Simulation summary

formula; symmetry; case; method; result; lab value
Pb4Ba3Te7; #146; -; DD-r2SCANH with spin-orbit coupling; difference between the lowest direct and fundamental band gaps (E_dir − Eg) in DD-r2SCANH 0.00 eV; -
Li5SiP3; Imm2; -; r2SCAN; enthalpy of formation -0.7 eV/atom; -
Li2NbReAl2; P4/nmm; no spin; r2SCAN; enthalpy of formation -0.2 eV/atom; -
alpha-MnSe; -; start: HSE06; G0W0@HSE06; "HSE06+G0W0 band gap 2.66 eV; smallest same-spin direct gap from G0W0 on top of HSE06 3.24 eV; splitting between majority- and minority-spin conduction band edges in HSE06-based G0W0 0.00 eV; valence band edge spin splitting (HSE06+G0W0) 0.00 eV"; band gap = 2.5 eV (NaCl type)
Al8Fe4Mg; #139; -; r2SCAN; net spin moment 0.6 μB per atom; -
CoCl2·2H2O; I-4m2; -; r2SCAN; enthalpy of formation -1.0 eV/atom; CoCl2(H2O)2 (C2/m): formation enthalpy = -220.6 kcal/mol (298.15 K)
BiRbO2; #15; -; r2SCAN+rVV10; "ρ 6.62 g/cc; energy of cohesion 3.78 eV/atom"; -
wurtzite BeO; -; -; evGW0; calculated band gap Eg 11.2 eV; band gap = 10.6 eV
BiAgOSe; #129; -; HSE06; calculated Eg^dir 1.44 eV; -
Ti2CrMn2N5; #160; -; r2SCAN+rVV10; calculated Eg^dir 0.79 eV; -
Mo2W3F15; #166; -; r2SCAN+U; net spin moment 0.0 μB per atom; -
CmBO3; P212121; -; r2SCAN+rVV10; cell volume per atom 11 Å^3/atom; -
Pt6Sb; #123; -; r2SCAN; "G 62.3 GPa; Young modulus 171 GPa"; -
MgBaO2; #166; -; PBE; enthalpy of formation -2.3 eV/atom; -
AlZn2Mn3; #164; species: Rh; r2SCAN; "energy given off on taking up solid Rh 1.7 eV per Rh atom; mass of Rh taken up in step 1 relative to initial sample mass 21.3 %"; -
In3LiP2Te2; #115; -; HSEsol; net spin moment 0.0 μB per atom; -